First-principles data

Sb4SSe3I4 (space group Pm), P substituting for Se (site 2 of 3), 1 in 6 by SevenNet-l3i5+D3(BJ) (machine-learned potential) → substitutional energy 0.87 eV